α-Al2O3 [R-3c], interstitial C, in the lowest form on its migration path by PBEsol (remark: depends on the cell's size; a rival form or path lies close; not checked against measurements) -> ΔV_rel (q = +4, E_F = E_V) 13.2 Å^3, Ω_rel for q = +4 with E_F at the conduction-band minimum 46.0 Å^3
Ga7AlAs8 [F-43m], interstitial H, an ordered alloy by r2SCAN with HSE06 band edges (remark: a lower state may be missing; spin-orbit coupling matters here, and is left out) -> (+/-) charge transition level above the VBM 0.80 eV, (+/-) charge transition level below the CBM 0.68 eV
ordered Hf0.5Zr0.5O2 [Pc, No. 7], Y(Zr)–Ta(Hf) complex, polar orthorhombic phase, Hf and Zr in alternate (001) planes, charge -1, spin 1/2, about C1 symmetry, nucleus: O with 1 Ta at 2.09 Å, 2 Zr at 2.13 to 2.25 Å and 1 Hf at 2.28 Å, 2.09 Å from the atom with the most spin by r2SCAN on HSE06 geometries (remark: in a test radical the isotropic part was over 25% off the all-electron value) -> isotropic ¹⁷O hyperfine constant A_iso -0.34 MHz, ¹⁷O dipolar hyperfine coupling T (A∥ = a_iso + 2T) -2.39 MHz
beta-Ga2O3, Ge(Ga)–Ca(Ga) complex, charge +1, spin 1/2, on the Ga site with 4 O at a mean 1.84 Å and the Ga site with 6 O at a mean 2.00 Å, about C1 symmetry, nucleus: O with 3 Ga at 1.84 to 1.96 Å, 2.81 Å from the atom with the most spin by HSE06 -> oxygen-17 hyperfine interaction tensor eigenvalue closest to zero -1.81 MHz, oxygen-17 hyperfine interaction tensor eigenvalue with the middle absolute value -2.05 MHz, oxygen-17 hyperfine interaction tensor eigenvalue farthest from zero -30.9 MHz, core spin-polarisation contribution to A_iso(¹⁷O) 7.97 MHz
polar orthorhombic (Pca21) HfO2 with Na on 6.25% of the cation sites and compensating vacancies on 4.69% of the O sites, stress-free, one quasi-random Hf30Na2O61 cell, single domain, axis 1 the long one and 3 along the polarization as counted from fluorite by HSE06 (remark: not checked against measurements; the polar phase is strongly distorted) -> piezoelectric coefficient d31 4.3 pm/V, piezoelectric coefficient d32 -4.2 pm/V, piezoelectric coefficient d15 3.6 pm/V, piezoelectric coefficient d24 10.9 pm/V
ordered Ga0.5Al0.5Sb [P-4m2, No. 115], point defect Cr(i), ordered alloy by DD-RSH-CAM (remark: a lower state may be missing; a further charge may be stable; this method missed its lab check) -> highest thermodynamically stable charge state 1 e, minimum stable charge q_min 0.00 e
hydroxylated hexagonal La2O3(0001) at a coverage of 10.0 OH per nm², reaction OH* + EtSH → SEt* + H2O (surface group's replacement), periodic surface cell, 1.20 nm² by RPBE//r2SCAN+rVV10 (remark: not checked against measurements; a barrierless path may exist; a higher saddle may lie on the way; a lower path may exist; the product isn't quite the equation's; the saddle covers only a later part of the step) -> E_act, greatest rise from an energy minimum to a first-order saddle point 0.10 eV
SiHI2 adsorbed on Ni-terminated δ-Ni2Si(100) (axes b < a < c) precovered with 22.9 Ni per nm², cell cross-section 1.05 nm^2 by rev-vdW-DF2 (remark: an adsorbed state may be short-lived) -> Bader net charge Q_ads 0.15 e, ΔΦ_ads -0.07 eV, maximum harmonic vibrational wavenumber of the adsorbate 1528 1/cm
wet-etch step in which aqueous OH⁻ breaks the Ge-O bond of the GeO cluster model Ge(OH)-OGeOH, microsolvated by 3 extra waters, 1 mol/L etchant, associative route by ωB97M-V/SMD//B3LYP-D4 (remark: this method missed its lab check) -> electronic energy of the post-reactive complex measured from the reactants at infinite separation -121.6 kJ mol⁻¹
TiN(111) with a mixed O/OH termination (O:OH = 2:1) filling all sites of the next N layer, C atom (in C12H35HfN4; bonded to 3 H and N; one of 4 alike) of reacted Hf(NEtMe)4 (turned into C12H35HfN4 (with H3 from the slab, on O)), coverage 0.62 × 10¹⁴ cm⁻² by r2SCAN ΔSCF on r2SCAN+rVV10 geometries (remark: its lab check passed, but had no case like this; an idealized termination; other products may be lower; the hole is probably overscreened in this small cell) -> C 1s core-level binding energy relative to E_F (calibrated against one experimental peak) 287.05 eV
gas-phase abstraction Rh(C2H4)2(acac) + O → Rh(CH3C(O)CHC(CH2)O)(C2H4)2 + OH, acac: acetylacetonate by transition-state theory with Eckart tunneling on PW6B95-D3(BJ)//ωB97X-D3(BJ) (remark: not checked against measurements) -> log10 rate constant (cm3 molecule-1 s-1, 100 °C, high-P limit) -12.5, log10 rate constant (cm3 molecule-1 s-1, 200 °C, high-P limit) -12.4, log10 rate constant (cm3 molecule-1 s-1, 300 °C, high-P limit) -12.2, log10 rate constant (cm3 molecule-1 s-1, 400 °C, high-P limit) -12.1
amorphous In-Zn oxide (In:Zn = 5:1), O atom (bonded to 3 In; 3.32 Å from the defect) at an O vacancy holding two H (charge +2; as one H on metal and a hydroxyl; the missing O was bonded to 2 In and 1 Zn; nearest metals Zn at 1.8 Å, In at 2.2 Å, In at 2.5 Å, In at 3.4 Å and In at 3.4 Å) by HSE06 on r2SCAN geometries (remark: such values missed their lab check; a learned potential made the glass; the sign means little, as η is near 1) -> ¹⁷O NMR quadrupolar coupling parameter C_Q -4.30 MHz